## Ge$_{7}$SiAs$_{8}$Se$_{8}$ (Fdd2), gap: HSE06, wavelength: 589, thickness: 500
r2SCAN+rVV10 with independent particles and HSE06's gap, at long wavelengths results
index of refraction n(λ → ∞) at the independent-particle level: 2.97
zero-frequency birefringence at the independent-particle level: 0.124

## BaSb$_{2}$S$_{4}$ (C2/m)
r2SCAN+rVV10 with independent particles and HSE06's gap, at long wavelengths results
zero-frequency birefringence at the independent-particle level: 0.436
index of refraction n(λ → ∞) at the independent-particle level: 3.12

## NaHfZrN$_{3}$ (C2/m)
r2SCAN results
remark: without LO-TO splitting
ω$_{max}$(Γ): 653 cm⁻¹

## MgSnGeO$_{5}$ (C2/c)
r2SCAN results
formation energy per atom: -2.11 eV atom⁻¹

## L10 PtZn
anisotropic Eliashberg theory in r2SCAN results
T$_{c}$ (anisotropic Eliashberg, r2SCAN): 0.0 K

## vacancy-ordered double perovskite thallium hexachlorozirconate (Fm$\bar{3}$m)
r2SCAN results
m$_{e}$*: 2.32 m_0

## LuPt$_{2}$Si (Pnma)
r2SCAN results
RMS Fermi velocity v$_{F}$,rms: 4.29 10⁵ m/s

## Pd$_{3}$P$_{2}$Se$_{6}$S$_{2}$ (P$\bar{3}$m1)
r2SCAN+rVV10 results
net spin moment: 0.00 μ_B/atom

## Pb$_{3}$CdI$_{8}$ (R$\bar{3}$m)
r2SCAN+rVV10 results
formation energy per atom: -0.72 eV atom⁻¹

## Li2Cd3SiAs4 (I-42m), start: r²SCAN
G0W0@r2SCAN results
lowest direct E$_{g}$^QP (G0W0 from r2SCAN): 1.12 eV
E$_{g}$,dir − E$_{g}$ (G0W0 on r2SCAN): 0.00 eV

## YBeBO$_{4}$ (I$\bar{4}$)
r2SCAN results
formation energy per atom: -3.14 eV atom⁻¹

## Cu$_{2}$ZrBr$_{6}$ (P$\bar{3}$)
r2SCAN+rVV10 results
formation energy per atom: -1.00 eV atom⁻¹